{"compound": "Ti2MnFeRh2Al2", "space_group": "P-4m2", "system": "neutral Mn vacancy, 32-atom cell, from the pure elements", "method": "DFT (PBEsol)", "formation energy [eV]": 0.9}
{"compound": "hexagonal ordered Zr₃Ga₀.₅Al₀.₅", "space_group": "P6̄m2", "system": "neutral aluminum-on-gallium antisite defect (AlGa), 48-atom simulation cell, with respect to the elemental phases", "method": "SG4", "remark": "doubtful: it includes the strain energy of another functional's geometry", "formation energy [eV]": 0.2}
{"compound": "trigonal zirconium vanadium iodide ZrVI₆", "space_group": "P3̄1m", "system": "neutral argon interstitial defect (Arᵢ), 24-atom simulation cell, with respect to the elemental phases", "method": "rVV10", "remark": "not the ground state", "formation energy [eV]": 1.5}
{"compound": "trigonal ordered GaP₀.₇₅Sb₀.₂₅", "space_group": "P3m1", "system": "neutral phosphorus vacancy (VP) (site 3 of 3), 32-atom simulation cell, with respect to the elemental phases", "method": "DFT (PBEsol)", "formation energy [eV]": 2.8}
{"compound": "rhombohedral As₆Ga₄In₃P", "space_group": "R3m", "system": "neutral arsenic vacancy (VAs) (site 6 of 6), 42-atom simulation cell, with respect to the elemental phases", "method": "PET-OMat-S (machine-learned potential)", "formation energy [eV]": 1.8}
{"compound": "tetragonal YTaAl intermetallic", "space_group": "P4/nmm", "system": "neutral aluminum vacancy (VAl), 24-atom simulation cell, with respect to the elemental phases", "method": "OFR2", "remark": "doubtful: it includes the strain energy of another functional's geometry", "formation energy [eV]": 2.6}
{"compound": "orthorhombic indium gallium aluminum arsenide In₃Ga₂Al₃As₈", "space_group": "P222", "system": "neutral arsenic-on-aluminum antisite defect (AsAl) (site 2 of 2), 32-atom simulation cell, with respect to the elemental phases", "method": "DFT (PBEsol)", "formation energy [eV]": 2.2}
{"compound": "orthorhombic AsCaPSrZn", "space_group": "Cmc2₁", "system": "neutral zinc-on-phosphorus antisite defect (ZnP), 30-atom simulation cell, with respect to the elemental phases", "method": "HSE06 hybrid DFT", "remark": "doubtful: it includes the strain energy of another functional's geometry", "formation energy [eV]": 3.7}
{"compound": "LaAgSb2", "space_group": "P4/nmm", "system": "neutral Sb vacancy (4-fold site), 32-atom cell, from the pure elements", "method": "DFT (PBEsol)", "formation energy [eV]": 2.1}
{"compound": "AlB2-type ScZn₂", "system": "neutral scandium vacancy (VSc), 36-site supercell, μ_Sc at the Sc-rich limit", "method": "HSE06 hybrid DFT", "remark": "doubtful: it includes the strain energy of another functional's geometry", "formation energy [eV]": 2.7}
{"compound": "TaVMn2Ir2Al2", "space_group": "P-4m2", "system": "neutral Ir-on-V antisite, 32-atom cell, from the pure elements", "method": "r2SCAN meta-GGA", "formation energy [eV]": 1.9}
{"compound": "tetragonal Ni₄AuGa₃ intermetallic", "space_group": "P4/mmm", "system": "neutral nickel-on-gallium antisite defect (NiGa) (site 2 of 3), 32-atom simulation cell, with respect to the elemental phases", "method": "PET-OMat-S (machine-learned potential)", "formation energy [eV]": 0.9}